| formula | symmetry | case | functional | net spin moment of the cell [μB] | largest spin moment on one atom [μB] |
|---|---|---|---|---|---|
| Ga2S2Te | #109 | Hf substituting for Ga (Hf_Ga), 1/16 substitution | TASK | 1.001 | 0.614 |